{"compound": "monoclinic ordered Sn0.5Si0.5C4", "space_group": "Cm", "method": "GGA-PBEsol", "remark": "without LO-TO splitting", "highest Γ-point phonon frequency [cm⁻¹]": 1119}
{"compound": "rock-salt TaC", "space_group": "Fm-3m", "method": "r²SCAN", "remark": "without LO-TO splitting", "highest Γ-point phonon frequency [cm⁻¹]": 539}
{"compound": "InS", "system": "sheet, +4.5% uniaxial strain along a shortest lattice vector", "method": "WC", "remark": "without LO-TO splitting", "highest Γ-point phonon frequency [cm⁻¹]": 287}
{"compound": "rhombohedral In2CTe", "space_group": "R3m", "system": "+2% biaxial strain in the (0001) plane", "method": "GGA-PBE", "remark": "without LO-TO splitting", "highest Γ-point phonon frequency [cm⁻¹]": 478}